Calculated properties

r²SCAN gives TiNi3PtAl (I4/mmm, #139) (partner: Cu(001)) an adhesion work on the Cu(001) surface (r2SCAN meta-GGA) of 4.00 J/m2 and an adhesion-to-cohesion ratio for contact with copper (001) at the r²SCAN level of 1.14.
r²SCAN+rVV10 with HSE06 band edges predicts that a TeO2/GaS heterobilayer has a conduction band offset Ec(TeO2) − Ec(GaS) of 0.588 eV.
r²SCAN+rVV10 with HSE06 band edges gives a BaHCl(001) [P4/nmm]/BaHBr(001) [P4/nmm] junction, coincidence cell 2 a valence band offset Ev(BaHCl) − Ev(BaHBr) of 0.303 eV and a conduction band offset Ec(BaHCl) − Ec(BaHBr) of 0.657 eV.
r²SCAN+rVV10 gives V(110) [Im-3m] deposited on IrSb3(110) [Im-3] a shortest interatomic distance across the interface of 2.35 Å.
r²SCAN+rVV10 predicts that BaTiSi3O9(0001) [P-6c2] deposited on GeSb2Te4(0001) [R-3m] has a work of separation W_sep of 0.280 J/m2, a shortest interatomic distance across the interface of 2.67 Å and a potential step due to the interface dipole of -0.167 eV.
r²SCAN+rVV10 with HSE06 band edges gives a SrS(100) [Fm-3m]/Ba2SnO4(001) [I4/mmm] junction a valence band offset Ev(SrS) − Ev(Ba2SnO4) of 1.57 eV and a conduction band offset Ec(SrS) − Ec(Ba2SnO4) of 0.567 eV.
r²SCAN+rVV10 with HSE06 band edges gives a SnSe2(0001) [P-3m1]/LaVO4(010) [P21/c] junction a valence band offset Ev(SnSe2) − Ev(LaVO4) of 1.73 eV and a conduction band offset Ec(SnSe2) − Ec(LaVO4) of -2.12 eV.
r²SCAN predicts that InGaP2(110) contacted by TiGe2 has a specific interfacial energy of 0.541 J/m2.
r²SCAN+rVV10 with HSE06 band edges gives Fe(110) on SnO2(110) (rutile structure) a barrier height ΦBn of -0.352 eV.
r²SCAN+rVV10 with HSE06 band edges predicts that a MgF2(110) [P42/mnm]/AgAlSe2(101) [I-42d] junction has a valence band offset Ev(MgF2) − Ev(AgAlSe2) of -5.99 eV and a conduction band offset Ec(MgF2) − Ec(AgAlSe2) of 1.32 eV.
r²SCAN+rVV10 predicts that SnO2(100) [P42/mnm] deposited on CaSnO3(001) [Pnma] has a work of separation W_sep of 2.71 J/m2, a shortest interatomic distance across the interface of 2.01 Å and a potential step due to the interface dipole of 2.00 eV.
r²SCAN with hybrid band edges gives amorphous Si0.7B0.3O1.85 on GaN (remark: a learned potential made the glass; this method failed a lab check: barrier for electrons) a conduction band offset Ec(Si0.7B0.3O1.85) − Ec(GaN) of 4.29 eV.
r²SCAN+rVV10 predicts that CsBr(110) [Pm-3m] deposited on CsAu(110) [Pm-3m] has a work of separation W_sep of 0.527 J/m2, a shortest interatomic distance across the interface of 3.68 Å and a potential step due to the interface dipole of 0.251 eV.
a learned potential, on a structure that it relaxed and DFT didn't gives La3CuO6 (P2/m, #10) (partner: Au(111)) a ML force field W_adh for the interface with Au(111) (MLFF-optimised structure, not re-optimised by DFT) of 1.04 J/m2.
r²SCAN+rVV10 predicts that NiSb2(101) [Pnnm] deposited on AlSb(100) [F-43m], coincidence cell 2 (remark: this method failed a lab check: work of separation) has a work of separation W_sep of 1.10 J/m2.
HSE06 + SOC gives the GaAsSb (Sb content 50%)/AlAs heterojunction on In0.02Al0.98As(001) a conduction band offset Ec(AlAs) − Ec(GaAs0.5Sb0.5) of -0.114 eV, a valence band offset Ev(GaAs0.5Sb0.5) − Ev(AlAs) of 1.23 eV, a theoretical energy gap of GaAs0.5Sb0.5 of 0.862 eV and a theoretical energy gap of AlAs of 1.98 eV.
r²SCAN gives K dissolved in Cu at 550 K a segregation free energy at grain boundaries (ΔF_seg) of -1.82 eV, a minimum segregation energy of -1.99 eV and a change in crystal volume due to one solute atom of 16.7 Å^3.
r²SCAN+rVV10 gives P63mc ZnO(10-10) on Pna21 ZnGeN2(100) a work of separation W_sep of 3.17 J/m2, a shortest interatomic distance across the interface of 1.85 Å and a potential step due to the interface dipole of -0.490 eV.
r²SCAN+rVV10 with HSE06 band edges gives an Al2O3(11-23) [R-3c]/CaCO3(10-14) [R-3c] junction a valence band offset Ev(Al2O3) − Ev(CaCO3) of -1.01 eV and a conduction band offset Ec(Al2O3) − Ec(CaCO3) of 0.0568 eV.
Measurements on the interface of GaN with TiO2 find a conduction band offset of 0.34 eV (GaN's edge is the higher, oxidised Ti film, XPS). r²SCAN with hybrid band edges gives amorphous TiO2 in contact with GaN (remark: a learned potential made the glass; this method failed a lab check: barrier for electrons) a conduction band offset Ec(TiO2) − Ec(GaN) of 0.583 eV.
r²SCAN+rVV10 predicts that SrF2(110) [Fm-3m] deposited on Ga2AsP(100) [P-4m2] [zincblende (110)] has a work of separation W_sep of 0.790 J/m2, a shortest interatomic distance across the interface of 2.03 Å and a potential step due to the interface dipole of -2.90 eV.
r²SCAN+rVV10 predicts that Rh2P(100) [Fm-3m] deposited on CaO(100) [Fm-3m] has a shortest interatomic distance across the interface of 2.37 Å and a potential step due to the interface dipole of 2.58 eV.
HSE06 + SOC gives the ZnSTe (Te content 50%)/AlAs heterojunction on GaAs0.71P0.29(110) a valence band offset Ev(ZnS0.5Te0.5) − Ev(AlAs) of -0.0570 eV, a theoretical energy gap of ZnS0.5Te0.5 of 2.21 eV and a theoretical energy gap of AlAs of 1.83 eV.
a dielectric-dependent hybrid + SOC predicts that the PbTi0.25Ge0.75O3/NaSbO3 heterojunction on LaAl0.5Ga0.5O3(001) (remark: this method failed a lab check: barrier for electrons) has a conduction band offset Ec(NaSbO3) − Ec(PbTi0.25Ge0.75O3) of -0.878 eV.